Crystal	Functional	Remark	Result	experiment
cubic lead selenide (100)/orthorhombic GeAsSe(001) stack	r2SCAN+rVV10 with HSE06 band edges	-	CBO (PbSe − GeAsSe) -0.80 eV	-
Pna21 BiInO3(110) on I-43m Li3NbO4(100)	r2SCAN+rVV10 with HSE06 band edges	-	CBO (BiInO$_3$ − Li$_3$NbO$_4$) -0.55 eV	-
tetragonal germanium dioxide (100)/cubic bismuth orthosilicate (110) stack	r2SCAN+rVV10 with HSE06 band edges	this method missed its lab check	CBO (GeO$_2$ − Bi$_4$Si$_3$O$_{12}$) -1.99 eV	-
tetragonal AlInAs$_2$(112) [zincblende (110)]/cubic bismuth orthosilicate (110) stack	r2SCAN+rVV10 with HSE06 band edges	this method missed its lab check	CBO (AlInAs$_2$ − Bi$_4$Si$_3$O$_{12}$) -1.04 eV	-
cubic SiGe(110)/tetragonal zinc tin phosphide (110) stack	HSE06 hybrid DFT	not checked against measurements	CBO (SiGe − ZnSnP$_2$) -0.15 eV	-
rhombohedral CuRhO$_2$(10$\bar{1}$4)/tetragonal Ca$_4$As$_2$O(001) stack	r2SCAN+rVV10 with HSE06 band edges	this method missed its lab check	CBO (CuRhO$_2$ − Ca$_4$As$_2$O) -0.15 eV	-
cubic lead selenide (100)/tetragonal germanium dioxide (100) stack	r2SCAN+rVV10 with HSE06 band edges	this method missed its lab check	CBO (PbSe − GeO$_2$) 0.53 eV	-
yellow thallium iodide (010)/tetragonal barium ditelluride (112) stack	r2SCAN+rVV10 with HSE06 band edges	this method missed its lab check	CBO (TlI − BaTe$_2$) -0.10 eV	-
monoclinic bismuth disulfide (10$\bar{1}$)/tetragonal magnesium silicon arsenide (001) stack	r2SCAN+rVV10 with HSE06 band edges	this method missed its lab check	CBO (BiS$_2$ − MgSiAs$_2$) -0.92 eV	-
rhombohedral GST124(0001)/scheelite-type CaZnF$_4$(001) stack	r2SCAN+rVV10 with HSE06 band edges	this method missed its lab check	CBO (GeSb$_2$Te$_4$ − CaZnF$_4$) -2.02 eV	-
cubic cadmium sulfide (100)/cubic indium phosphide (100) stack, coincidence cell 2	HSE06 hybrid DFT	this method missed its lab check	CBO (CdS − InP) 0.07 eV	the interface of CdS with InP: conduction band offset = 0.56 eV (InP's edge is the higher)
P4/nmm BiOCl(001) on P21/c Ba2Bi2O5(100)	r2SCAN+rVV10 with HSE06 band edges	this method missed its lab check	CBO (BiOCl − Ba$_2$Bi$_2$O$_5$) -0.39 eV	-
rhombohedral NaErS$_2$(0001)/cubic lead selenide (111) stack	r2SCAN+rVV10 with HSE06 band edges	4f levels left out; this method missed its lab check	CBO (NaErS$_2$ − PbSe) 1.74 eV	-
monoclinic Bi$_2$Se$_3$O$_{10}$(11$\bar{1}$)/rhombohedral GST124(0001) stack	r2SCAN+rVV10 with HSE06 band edges	this method missed its lab check	CBO (Bi$_2$Se$_3$O$_{10}$ − GeSb$_2$Te$_4$) 0.81 eV	-
F-43m ZnSe(110) on P21/m Bi2In4S9(001)	r2SCAN+rVV10 with HSE06 band edges	this method missed its lab check	CBO (ZnSe − Bi$_2$In$_4$S$_9$) 0.67 eV	-
orthorhombic strontium pyrotantalate (010)/tetragonal bismuth oxyselenide (103) stack	r2SCAN+rVV10 with HSE06 band edges	-	CBO (Sr$_2$Ta$_2$O$_7$ − Bi$_2$O$_2$Se) 1.05 eV	-
hexagonal cadmium sulfide (10$\bar{1}$0)/cubic lead selenide (100) stack	r2SCAN+rVV10 with HSE06 band edges	this method missed its lab check	CBO (CdS − PbSe) 0.45 eV	-
cubic lead selenide (111)/orthorhombic Li$_2$PdO$_2$(001) stack	r2SCAN+rVV10 with HSE06 band edges	this method missed its lab check	CBO (PbSe − Li$_2$PdO$_2$) -1.67 eV	-
rhombohedral bismuth triiodide (0001)/hexagonal magnesium telluride (10$\bar{1}$0) stack	r2SCAN+rVV10 with HSE06 band edges	this method missed its lab check	CBO (BiI$_3$ − MgTe) -2.63 eV	-
hexagonal silicon nitride (10$\bar{1}$0)/rhombohedral Bi$_2$Te$_2$S(0001) stack	r2SCAN+rVV10 with HSE06 band edges	this method missed its lab check	CBO (Si$_3$N$_4$ − Bi$_2$Te$_2$S) 4.46 eV	-
Cmc21 Ca3Ti2O7(100) on P-4m2 AlGaAs2(001) [zincblende (100)]	r2SCAN+rVV10 with HSE06 band edges	this method missed its lab check	CBO (Ca$_3$Ti$_2$O$_7$ − AlGaAs$_2$) -0.96 eV	-
Ia-3d Y3Al5O12(110) on Fm-3m PbS(110)	r2SCAN+rVV10 with HSE06 band edges	this method missed its lab check	CBO (Y$_3$Al$_5$O$_{12}$ − PbS) 2.85 eV	-
cubic lead sulfide (110)/ferroelectric orthorhombic hafnium oxide (110) stack	r2SCAN+rVV10 with HSE06 band edges	this method missed its lab check	CBO (PbS − HfO$_2$) -2.82 eV	-
tetragonal HgCdTe$_2$(001) [zincblende (100)]/cubic lead telluride (100) stack	r2SCAN+rVV10 with HSE06 band edges	this method missed its lab check	CBO (HgCdTe$_2$ − PbTe) -0.21 eV	-
orthorhombic bismuth metasilicate (100)/cubic copper niobium selenide (110) stack	r2SCAN+rVV10 with HSE06 band edges	this method missed its lab check	CBO (Bi$_2$SiO$_5$ − Cu$_3$NbSe$_4$) -0.24 eV	-
orthorhombic perovskite potassium niobate (100)/cubic lead sulfide (100) stack	r2SCAN+rVV10 with HSE06 band edges	this method missed its lab check	CBO (KNbO$_3$ − PbS) -0.08 eV	-
Fm-3m PbS(100) on Fm-3m MgO(100)	r2SCAN+rVV10 with HSE06 band edges	this method missed its lab check	CBO (PbS − MgO) -4.64 eV	-
tetragonal bismuth oxyfluoride (001)/cubic lead selenide (100) stack	r2SCAN+rVV10 with HSE06 band edges	this method missed its lab check	CBO (BiOF − PbSe) 0.62 eV	-
I41/amd In2S3(001) on Cmc21 Bi2GeO5(100)	r2SCAN+rVV10 with HSE06 band edges	this method missed its lab check	CBO (In$_2$S$_3$ − Bi$_2$GeO$_5$) -0.12 eV	-
orthorhombic Bi$_2$GeO$_5$(100)/tetragonal BST50(110) [perovskite (100)] stack	r2SCAN+rVV10 with HSE06 band edges	this method missed its lab check	CBO (Bi$_2$GeO$_5$ − BaSrTi$_2$O$_6$) -0.32 eV	-
R3m GeTe(11-20) on Fm-3m RbH(110)	r2SCAN+rVV10 with HSE06 band edges	this method missed its lab check	CBO (GeTe − RbH) -0.13 eV	-
rhombohedral GST124(0001)/silicon carbide (110) [F$\bar{4}$3m] stack	r2SCAN+rVV10 with HSE06 band edges	this method missed its lab check	CBO (GeSb$_2$Te$_4$ − SiC) -0.68 eV	-